DFT results

With PBE+D3(BJ), we obtain for monoclinic PdNiTe₄ (space group No. 10) ((001)-plane biaxial strain: +3%) a cell volume per atom of 24 A^3/atom.
With r2SCAN+rVV10, we obtain for a two-dimensional structure of InSbSe₂Te (remark: doubtful) an EA of 5.0 eV.